Calculated properties

r2SCAN+rVV10 gives the reaction N-H* + MoOCl4 → N-MoOCl3* + HCl on Si(100)-(2×1), with one NH2 and one H on each dimer, and every NH2 on the same side of the row (1.18 nm² cell) a Mo–N bond length of the newly formed bond in the product of 1.93 Å.